compound  symmetry  functional  result
Zr5PdZn4  P4/mmm  r²SCAN  mean net atomic charge of Zr from Bader analysis 1.18 e; mean net atomic charge of Pd from Bader analysis -1.53 e; mean net atomic charge of Zn from Bader analysis -1.09 e
K2LiCrSe4  Fddd  r2SCAN+rVV10  mean net atomic charge of K from Bader analysis 0.82 e; mean net atomic charge of Li from Bader analysis 0.87 e; mean net atomic charge of Cr from Bader analysis 1.15 e; mean net atomic charge of Se from Bader analysis -0.92 e
RbLiPu2S4  Cmcm  r²SCAN  mean net atomic charge of Rb from Bader analysis 0.82 e; mean net atomic charge of Li from Bader analysis 0.87 e; mean net atomic charge of Pu from Bader analysis 1.83 e; mean net atomic charge of S from Bader analysis -1.34 e
ZnH4C4O4  C2/c, monoclinic  r²SCAN  mean net atomic charge of Zn from Bader analysis 1.40 e; mean net atomic charge of H from Bader analysis 0.07 e; mean net atomic charge of C from Bader analysis 0.84 e; mean net atomic charge of O from Bader analysis -1.27 e
LiEu4Ti3O12  P-1  r²SCAN  mean net atomic charge of Li from Bader analysis 0.90 e; mean net atomic charge of Eu from Bader analysis 2.00 e; mean net atomic charge of Ti from Bader analysis 2.31 e; mean net atomic charge of O from Bader analysis -1.32 e
CsCmTe2  R-3m, rhombohedral  r2SCAN+rVV10  mean net atomic charge of Cs from Bader analysis 0.76 e; average Bader charge of Cm 1.67 e; mean net atomic charge of Te from Bader analysis -1.21 e
Zn3BeS4  R3m, rhombohedral  r²SCAN  mean net atomic charge of Zn from Bader analysis 0.96 e; mean net atomic charge of Be from Bader analysis 1.68 e; mean net atomic charge of S from Bader analysis -1.14 e
SrAgScF6  P-31c  r²SCAN  mean net atomic charge of Ag from Bader analysis 0.78 e; mean net atomic charge of Sr from Bader analysis 1.75 e; mean net atomic charge of Sc from Bader analysis 2.25 e; mean net atomic charge of F from Bader analysis -0.80 e
C12H16Cl2O3S  P-1, triclinic  r2SCAN+rVV10  mean net atomic charge of C from Bader analysis 0.03 e; mean net atomic charge of H from Bader analysis 0.06 e; mean net atomic charge of O from Bader analysis -1.32 e; mean net atomic charge of S from Bader analysis 3.25 e; mean net atomic charge of Cl from Bader analysis -0.30 e
Ti6SnBi  Amm2, orthorhombic  r²SCAN  mean net atomic charge of Ti from Bader analysis 0.55 e; mean net atomic charge of Sn from Bader analysis -1.70 e; mean net atomic charge of Bi from Bader analysis -1.59 e
Rb2MnZr3S8  R3m  r2SCAN+rVV10  mean net atomic charge of Rb from Bader analysis 0.85 e; mean net atomic charge of Mn from Bader analysis 1.29 e; mean net atomic charge of Zr from Bader analysis 2.21 e; mean net atomic charge of S from Bader analysis -1.20 e
Ba2Sr(BO3)2  R-3m, rhombohedral  r²SCAN  mean net atomic charge of Ba from Bader analysis 1.60 e; mean net atomic charge of Sr from Bader analysis 1.63 e; mean net atomic charge of B from Bader analysis 2.39 e; mean net atomic charge of O from Bader analysis -1.60 e
Zr6Rh2N  P21/c, monoclinic  r²SCAN  mean net atomic charge of Zr from Bader analysis 1.16 e; mean net atomic charge of Rh from Bader analysis -2.51 e; mean net atomic charge of N from Bader analysis -1.97 e
Cu4Zn5Al  C2/m, monoclinic  r²SCAN  mean net atomic charge of Cu from Bader analysis -0.47 e; mean net atomic charge of Zn from Bader analysis 0.09 e; mean net atomic charge of Al from Bader analysis 1.44 e
K3Y3TeS8  R-3m, rhombohedral  r2SCAN+rVV10  mean net atomic charge of K from Bader analysis 0.82 e; mean net atomic charge of Y from Bader analysis 2.03 e; mean net atomic charge of Te from Bader analysis 1.29 e; mean net atomic charge of S from Bader analysis -1.23 e
CaZrRh2  P4/mmm, tetragonal  r²SCAN  mean net atomic charge of Ca from Bader analysis 1.29 e; mean net atomic charge of Zr from Bader analysis 1.65 e; mean net atomic charge of Rh from Bader analysis -1.47 e